DFT results

Formula, Symmetry, System, Functional, Remark, Result
CoAu3Cu2Sn6, C2/m, "(100) surface, 19.4 Å film", HISS, -, calculated Eg 0.0 eV
LiMgBN2, I-4m2, "(100) surface, d_slab = 11.3 Å", LDA, -, ionization energy 5.1 eV
Mg2Au3Ag4, C2/m, -, EAM (force field), without LO-TO splitting, ω_max(Γ) 299 cm^-1
AgCdInSe3, Cm, "(010) surface, d_slab = 10.7 Å", PBEsol+D3(BJ), -, electron affinity 4.6 eV
chalcopyrite MgGeP2, -, "Mn_Ge, 1 out of 8", MACE-MPA-0+D3(BJ) (machine-learned potential), -, substitutional energy 0.7 eV
Ca2WO5, C2, -, PBEsol, doubtful, hole effective mass mh* harmonically averaged over directions 2.330 m_e
MgInAl, P4/nmm, -, PBEsol, -, volume 21 Å³/atom
Na4GaI5, C2/m, "(100) surface, d_slab = 6.6 Å", MS1, -, electron affinity 2.2 eV
HfAuAl, P63/mmc, "(11-20) surface, 6.7 Å film", r2SCAN, -, WF 4.7 eV
Bi5SbS3Te6, -, two-dimensional (2D) nanosheet, MS0, doubtful, electron affinity 4.4 eV
VReMoO8, P3m1, -, r2SCAN, -, DOS near EF (about ±0.4 eV) 0.224 states/eV per atom; spin polarization around the Fermi energy 98.32 %; largest atomic spin magnetic moment 1.608 Bohr magnetons
MoO3, Pnna, "N_O (next to 2 Mo), 1 out of 24", TASK, -, net magnetic moment of the simulation cell (spin only) 0.988 Bohr magnetons; largest atomic spin magnetic moment 0.639 Bohr magnetons
MgCd2Se2Te, P3m1, -, HSEsol, -, calculated Eg 1.2 eV
Ti2CrIr, Fm-3m, "Rh substituting for Ir, 1 in 8", r2SCAN, -, DOS near EF (about ±0.4 eV) 0.640 states/eV per atom; spin polarization around the Fermi energy -72.23 %; net magnetic moment of the simulation cell (spin only) 6.471 Bohr magnetons; largest atomic spin magnetic moment 1.617 Bohr magnetons
SrAg4, I4/mmm, -, PBEsol, -, minimum optical phonon frequency ω_min at the Γ point (imaginary modes negative) 61.71 cm^-1
Y6Ga2Al, P-62m, -, LDA, doubtful: it includes the strain energy of another functional's geometry, ΔHf -0.4 eV/atom